Computed values

Formula; Case; Functional; Molar entropy of the transition structure for elementary step 1 of 2 on the singlet PES relative to the separated reactants (298 K, 1 bar) [J/(mol K)]; ZPE(TS) − ΣZPE(separated reactants) for step 1 of 2 on the singlet path [kJ mol⁻¹]
gas-phase ligand exchange Rh(Me-amd)(CO)2 + Al(CH3)3 → Rh(CH3)(CO)2 + Al(Me-amd)(CH3)2; Me-amd: N,N'-dimethylacetamidinate; ωB97X-D3(BJ); -206.5; 7.8